Simulation summary

At the DFT (LDA) level, ZrTi<sub>3</sub>Te<sub>8</sub> (R-3m, rhombohedral) (remark: doubtful) shows a density of states within about 0.4 eV of the Fermi energy of 0.515 states/eV per atom.

At the DFT-HSE06 level, V<sub>6</sub>Mo<sub>3</sub>MnCr<sub>2</sub> (Cmmm, orthorhombic) (uniaxial [010] strain of -1.2%) shows a density of states within about 0.4 eV of the Fermi energy of 0.585 states/eV per atom.

According to DFT-r2SCAN, Nb2Pt (P4/nmm) has a density of states within about 0.4 eV of the Fermi energy of 0.775 states/eV per atom.

At the DFT-PBEsol level, ZrSe (P4/nmm, tetragonal) shows a density of states within about 0.4 eV of the Fermi energy of 0.589 states/eV per atom and a maximum zone-centre vibrational frequency of the computational cell of 240.8 cm⁻¹.

At the DFT (LDA) level, 1T-CrSe<sub>2</sub> shows a density of states within about 0.4 eV of the Fermi energy of 0.631 states/eV per atom, a degree of spin polarisation around E<sub>F</sub> of 69.25 % and a highest spin moment of any atom of 2.809 μB.

At the OFR2 level, HfVPt<sub>2</sub> (Imma, orthorhombic) shows a density of states within about 0.4 eV of the Fermi energy of 0.757 states/eV per atom.

At the optB88-vdW level, Sc<sub>9</sub>HfZr<sub>2</sub> (Immm, orthorhombic) shows a density of states within about 0.4 eV of the Fermi energy of 1.587 states/eV per atom.

According to DFT-HSE06, La<sub>3</sub>CuGa<sub>2</sub> (P4/mmm, tetragonal) has a density of states within about 0.4 eV of the Fermi energy of 0.638 states/eV per atom and a maximum zone-centre vibrational frequency of the computational cell of 155.5 cm⁻¹.

At the DFT-HSE06 level, Lu10CuAu (I4/mmm) (-1.2% uniaxial strain along [001]) shows a density of states within about 0.4 eV of the Fermi energy of 1.012 states/eV per atom, an E(ε) − E(0) of 0.702 meV per atom and a uniaxial stress σ (positive in tension) of -0.723 GPa.

According to r2SCAN+SOC, Sc<sub>3</sub>Hf<sub>2</sub>AlRh<sub>6</sub> (Immm, orthorhombic) (biaxial ε<sub>∥</sub> = -1.2%, (010) plane) has a density of states within about 0.4 eV of the Fermi energy of 0.569 states/eV per atom, an E(ε) − E(0) of 1.339 meV per atom and an average in-plane stress (tensile positive) of -0.553 GPa.

According to DFT (LDA), MoNi<sub>5</sub> (P-1, triclinic) has a density of states within about 0.4 eV of the Fermi energy of 1.030 states/eV per atom.

According to DFT-HSE06, In3Se2S2 (C2/m) has a density of states within about 0.4 eV of the Fermi energy of 0.179 states/eV per atom.

According to PBEsol+D3(BJ), SrCdAl<sub>4</sub> (Cmmm, orthorhombic) has a density of states within about 0.4 eV of the Fermi energy of 0.464 states/eV per atom.

According to SOGGA, CaIn2Bi (C2/m) has a density of states within about 0.4 eV of the Fermi energy of 0.445 states/eV per atom.

At the DFT-r2SCAN level, ZrTiV<sub>4</sub>Mo<sub>6</sub> (C2/m, monoclinic) shows a density of states within about 0.4 eV of the Fermi energy of 1.038 states/eV per atom.

According to AM05, YCuAg3Zn2 (Fmm2) has a density of states within about 0.4 eV of the Fermi energy of 0.431 states/eV per atom.

According to WC, ZrMo5C6 (P4/mmm) has a density of states within about 0.4 eV of the Fermi energy of 0.570 states/eV per atom.

According to WC, Ca<sub>2</sub>Pt<sub>5</sub>AuAl<sub>4</sub> (Cmmm, orthorhombic) (remark: doubtful) has a density of states within about 0.4 eV of the Fermi energy of 0.311 states/eV per atom.

According to HISS, AlIn<sub>2</sub>As<sub>3</sub> (P6<sub>3</sub>22, hexagonal) has a density of states within about 0.4 eV of the Fermi energy of 0.286 states/eV per atom, a shear modulus (VRH average) of 20.93 GPa, a polycrystalline Young's modulus (Hill) of 57.93 GPa, a maximum zone-centre vibrational frequency of the computational cell of 220.5 cm⁻¹, an enthalpy of mixing ΔH<sub>mix</sub> from the P63/mmc end members AlAs and InAs of 65.90 meV per atom and a Poisson's ratio from the Hill-averaged bulk and shear moduli of 0.384.

At the r2SCAN+D3(BJ) level, LiSeS7 (Cm) shows a density of states within about 0.4 eV of the Fermi energy of 0.247 states/eV per atom, a maximum zone-centre vibrational frequency of the computational cell of 702.1 cm⁻¹ and an enthalpy of mixing ΔH<sub>mix</sub> from the C2/m end members LiSe<sub>8</sub> and LiS<sub>8</sub> of -0.414 meV per atom.

At the DFT-PBEsol level, SnCdZnO<sub>3</sub> (P-3m1, trigonal) shows a density of states within about 0.4 eV of the Fermi energy of 0.122 states/eV per atom, a shear modulus (VRH average) of 32.94 GPa, a polycrystalline Young's modulus (Hill) of 91.56 GPa, an elastic stiffness c11 of 166.2 GPa, an elastic stiffness c12 of 122.6 GPa and an elastic stiffness c13 of 112.3 GPa.

According to DFT (LDA), CrFe<sub>2</sub>Pd<sub>2</sub> (Fmmm, orthorhombic) (remark: doubtful) has a density of states within about 0.4 eV of the Fermi energy of 1.250 states/eV per atom, a degree of spin polarisation around E<sub>F</sub> of -9.41 % and a highest spin moment of any atom of 1.723 μB.

At the DFT-r2SCAN level, Ba3Ti2S6 (I4/mmm) (+0.5% biaxial strain in the (001) plane) shows a density of states within about 0.4 eV of the Fermi energy of 0.542 states/eV per atom, a degree of spin polarisation around E<sub>F</sub> of 70.58 % and a highest spin moment of any atom of 0.631 μB.

At the DFT-HSE06 level, antiperovskite Ti<sub>3</sub>InC shows a density of states within about 0.4 eV of the Fermi energy of 0.468 states/eV per atom.

At the DFT-HSE06 level, MgScNi<sub>4</sub> (F-43m, cubic) shows a density of states within about 0.4 eV of the Fermi energy of 0.460 states/eV per atom.

At the DFT (LDA) level, Pt<sub>4</sub>S<sub>3</sub>Se<sub>5</sub> (P3m1, trigonal) (biaxial ε<sub>∥</sub> = +1%, (0001) plane) shows a density of states within about 0.4 eV of the Fermi energy of 0.246 states/eV per atom.

At the AM05 level, LuMnNiGe2 (I-4m2) shows a density of states within about 0.4 eV of the Fermi energy of 0.818 states/eV per atom, a degree of spin polarisation around E<sub>F</sub> of -14.47 % and a highest spin moment of any atom of 1.734 μB.

At the PBEsol+SOC level, Ba3Fe2PbO9 (P-3m1) (remark: not the ground state) shows a density of states within about 0.4 eV of the Fermi energy of 0.264 states/eV per atom, a highest spin moment of any atom of 3.082 μB and a magnitude of the largest atomic orbital magnetic moment of 0.017 μB.

At the DFT-r2SCAN level, La2Y2O (P4/mmm) shows a density of states within about 0.4 eV of the Fermi energy of 0.921 states/eV per atom and a maximum zone-centre vibrational frequency of the computational cell of 367.7 cm⁻¹.

According to DFT-PBEsol, Ti<sub>8</sub>NbVCo<sub>2</sub> (I4/mmm, tetragonal) (biaxial ε<sub>∥</sub> = +3%, (001) plane) has a density of states within about 0.4 eV of the Fermi energy of 1.588 states/eV per atom, an E(ε) − E(0) of 14.94 meV per atom and an average in-plane stress (tensile positive) of 4.921 GPa.

At the DFT-r2SCAN level, famatinite-type Cu<sub>3</sub>AsSe<sub>4</sub> shows a density of states within about 0.4 eV of the Fermi energy of 0.340 states/eV per atom.

According to DFT-r2SCAN, HfZr3Pt8 (Immm) has a density of states within about 0.4 eV of the Fermi energy of 0.553 states/eV per atom.